First-principles data

Formula, Space group, Case, Theory, Remark, Result
Mg2TeCl2, R-3m, -, HSE06+D3(BJ), -, ΔHf -1.58 eV/atom
ZrSnS4(110) slab, Imma, 10.3 Å thick film, DFT-LDA, -, ionization potential (IP) 6.40 eV
MnTeMoO6, -, "N substituting for O (3-fold site) in a sheet, 1 in 24", GGA-PBEsol, not the ground state; doubtful, electron affinity (EA) 5.45 eV
Al3Ga3N2P3As, Cm, -, PET-OMat-S+D3(BJ) (machine-learned potential), -, shear modulus (VRH average) 55.51 GPa; modulus of elasticity (Hill average) 140.3 GPa; highest Gamma-point phonon wavenumber of the calculated cell 548.5 cm⁻¹; ΔH_mix relative to Ga6N2P3As (Cm) and Al6N2P3As (Cm) 8.936 meV/atom; Poisson's ratio (Voigt–Reuss–Hill average) 0.264; HV (empirical estimate) 8.382 GPa
Ba2RuAlO6, Fm-3m, -, MACE-MPA-0 (machine-learned potential), not the ground state, volume 12.7 Å^3/atom
full-Heusler ScPd2Pb(110) slab, -, 9.3 Å thick film, r²SCAN+rVV10, doubtful: it includes the strain energy of another functional's geometry, surface formation energy 1.24 J m⁻²
TaNb5As2P4, P1, -, HSE, -, calculated ε(lowest unoccupied) − ε(highest occupied) 0.000 eV
Mg6Ir2Ag, P-3m1, "Cd substituting for Mg (next to 4 Ir and 10 Mg), 1 in 24", rev-vdW-DF2, -, density of states within about 0.4 eV of the Fermi energy 0.382 states/eV per atom
Zr2TiNbN4, P-6m2, -, PET-MAD-S 1.6 (machine-learned potential), -, volume 11.1 Å^3/atom
Y3AuAl3Ge2, P31m, "Hf_Y center, 1 of 9 replaced", PET-OMAD-S (machine-learned potential), -, ΔE_sub 1.09 eV
BaCaGa(101) slab, P4/nmm, 4.3 Å thick film, HSE, -, work function Φ 2.39 eV
TiNb10, C2/m, -, MACE-MPA-0 (machine-learned potential), -, ΔHf 0.00 eV/atom
YAl3O6, -, "slab cut parallel to the (100) plane, ~10 Å thick, indexed on the ordered crystal's axes, outermost Al replaced by In", DFT-LDA, "doubtful: the cells may differ in a second way, such as a distortion that only some of them made, so their differences needn't come from the stated change", calculated energy band gap 1.60 eV
Sc2ZrO, Cmmm, -, r²SCAN-L, -, calculated energy band gap 0.00 eV
Ti3NbC2N2, Pm, -, OFR2, -, density of states within about 0.4 eV of the Fermi energy 0.361 states/eV per atom
Cd3Zn2S2Te3, R3m, -, PET-MAD-S 1.6+D3(BJ) (machine-learned potential), -, incompressibility 49 GPa